orthorhombic Pca21 ZrO<sub>2</sub> in which Ce occupies 12.5% of the cation sites as a cluster of neighbouring dopants, mechanically free, Zr<sub>28</sub>Ce<sub>4</sub>O<sub>64</sub> cell, monodomain, long axis as 1, polarization as 3, sign of P taken from the fluorite reference by r2SCAN+rVV10 (remark: not checked against measurements) -> piezoelectric charge coefficient (d33) -3.3 pm/V, piezoelectric charge coefficient (d31) -1.9 pm/V, piezoelectric charge coefficient (d32) -3.1 pm/V, piezoelectric charge coefficient (d15) -2.1 pm/V, piezoelectric charge coefficient (d24) 8.9 pm/V, d<sub>33,f</sub> with in-plane substrate clamping, along c -4.97 pm/V
B-doped wurtzite AlN with B on 16.7% of cation sites, fully relaxed, single Al<sub>40</sub>B<sub>8</sub>N<sub>48</sub> SQS, single domain by LDA (remark: the same calculation in r2SCAN+rVV10 missed its lab check) -> piezoelectric charge coefficient (d33) 4.9 pm/V, piezoelectric charge coefficient (d31) -2.0 pm/V, piezoelectric charge coefficient (d15) -1.9 pm/V, d<sub>33,f</sub> with in-plane substrate clamping, along c 3.64 pm/V
wurtzite AlN with Be on 4.17% of the cation sites and O on 4.17% of the anion sites, stress-free, one quasi-random Al46Be2N46O2 cell, single domain by r2SCAN+rVV10 (remark: this method missed its lab check) -> piezoelectric charge coefficient (d33) 5.2 pm/V, piezoelectric charge coefficient (d31) -2.0 pm/V, piezoelectric charge coefficient (d15) -2.3 pm/V, d<sub>33,f</sub> with in-plane substrate clamping, along c 4.04 pm/V
(Be, Sn)-codoped w-AlN with Be on 25% and Sn on 25% of cation sites, fully relaxed, single Al<sub>24</sub>Be<sub>12</sub>Sn<sub>12</sub>N<sub>48</sub> SQS, single domain by LDA (remark: the same calculation in r2SCAN+rVV10 missed its lab check) -> piezoelectric charge coefficient (d33) 7.8 pm/V, piezoelectric charge coefficient (d31) -3.5 pm/V, piezoelectric charge coefficient (d15) -3.5 pm/V, d<sub>33,f</sub> with in-plane substrate clamping, along c 5.37 pm/V
polar orthorhombic (Pca21) Hf0.5Zr0.5O2 with La on 3.12% of the cation sites, Ga on 3.12% of the cation sites and compensating vacancies on 1.56% of the O sites, stress-free, one quasi-random Hf15Zr15LaGaO63 cell, single domain, axis 1 the long one and 3 along the polarization as counted from fluorite by HSE06 (remark: not checked against measurements) -> piezoelectric charge coefficient (d33) -2.0 pm/V, piezoelectric charge coefficient (d31) -3.4 pm/V, piezoelectric charge coefficient (d32) -2.6 pm/V, piezoelectric charge coefficient (d15) -3.1 pm/V, piezoelectric charge coefficient (d24) 5.3 pm/V, d<sub>33,f</sub> with in-plane substrate clamping, along c -3.73 pm/V
B-doped wurtzite GaN with B on 20.8% of cation sites, fully relaxed, single Ga<sub>38</sub>B<sub>10</sub>N<sub>48</sub> SQS, single domain by LDA (remark: the same calculation in r2SCAN+rVV10 missed its lab check; functionals disagree widely) -> piezoelectric charge coefficient (d33) -1.7 pm/V, d<sub>33,f</sub> with in-plane substrate clamping, along c -1.94 pm/V
Pca2_1 ZrO<sub>2</sub>:(Y,Sc) with 6.25% Y and 6.25% Sc on the cation sublattice and 3.12% charge-compensating V_O on the O sublattice, at zero stress, single quasirandom Zr<sub>28</sub>Y<sub>2</sub>Sc<sub>2</sub>O<sub>62</sub> supercell without domain walls, tensor axes: 1 long axis, 3 along P (P = 0 in fluorite) by LDA (remark: not checked against measurements; a more distorted form of the stress-free polar phase is lower) -> piezoelectric charge coefficient (d33) -3.3 pm/V, piezoelectric charge coefficient (d31) 10.5 pm/V, piezoelectric charge coefficient (d32) -7.2 pm/V, piezoelectric charge coefficient (d15) 3.1 pm/V, piezoelectric charge coefficient (d24) 15.2 pm/V, d<sub>33,f</sub> with in-plane substrate clamping, along c -2.39 pm/V
(Li, Ti)-codoped w-AlN with Li on 2.08% and Ti on 4.17% of cation sites, fully relaxed, single Al<sub>45</sub>Ti<sub>2</sub>LiN<sub>48</sub> SQS, single domain by LDA (remark: the same calculation in r2SCAN+rVV10 missed its lab check) -> piezoelectric charge coefficient (d33) 7.5 pm/V, piezoelectric charge coefficient (d31) -3.0 pm/V, piezoelectric charge coefficient (d15) -3.0 pm/V, d<sub>33,f</sub> with in-plane substrate clamping, along c 5.39 pm/V